Simulation summary

r²SCAN predicts that hexagonal GeHfTi (P-62m) has a σ_abs/V for a small spherical nanoparticle in water at λ = 400–700 nm of 16 μm²/μm³ and a σ_abs/V for a small spherical nanoparticle in water at λ = 700–1350 nm of 3.9 μm²/μm³. r²SCAN gives trigonal Ca3P2Pd4Sn2 (P-3m1) an energy width ΔE of the hyperbolic window of 0.39 eV and an absorptive part ε2 of the interband dielectric function averaged from 800 to 2500 nm of 8.4. r²SCAN gives orthorhombic InPb3Y2 (Cmmm) a bare conduction-electron plasma energy Ep of 4.78 eV, a minimum unscreened plasma energy over polarizations of 4.60 eV, a lowest plasmon energy of 13.06 eV, a plasmonic figure of merit −ε′/ε″ at 633 nm of 0.36, a solar absorptance of an opaque sample of 33 % and a VLT (10 nm film) of 22 %. r²SCAN gives rhombohedral AgCu2MgSc4 (R-3m) a Cu NQCC (absolute value) of 3.86 MHz, a max. NQR freq. (Cu) of 1.93 MHz, an Ag-site Vzz of 2.20 ×10²¹ V/m² and an EFG asymmetry parameter η at the Ag site of 0.00.